First-principles data

Crystal  Space group  measured  Method  Compression modulus [GPa]
GaAlTa₂O₈  I4̄  -  r2SCAN  254
spinel AlV₂O₄  Fd3̄m  -  r2SCAN  217
YMnNi₂As₂  P3̄m1  -  r2SCAN  123
Zr₃Fe₂CoSn₃  P6̄2m  -  r2SCAN  126
Co₂MnO₅(OH)  Pmn2₁  -  r2SCAN  227
Li₁₂AgTi₅Si₆O₂₉  Cmm2  -  r2SCAN  106
La₂CuMnO₆  P1̄  -  r2SCAN+rVV10  159
Co₂Pd₃Zn₄  I4/mmm  -  r2SCAN  160
diarsenic triselenide (As₂Se₃)  P2₁/m  As2Se3 (amorphous): bulk modulus = 14 GPa  r2SCAN+D4  24
Nb2FeB2  P4/mbm  -  r2SCAN  247
Be₅CN₂  R3̄m  -  r2SCAN  187
Co4B6O13  I-43m  -  r2SCAN+U  197
LiMnF₄  C2/m  -  r2SCAN+U  64
MoCrAl₂Ge₂  C2  -  r2SCAN  139
Co₆Ni₂B  P4/mmm  -  r2SCAN  196
Zr2SBr2  R-3m  -  r2SCAN+D4  45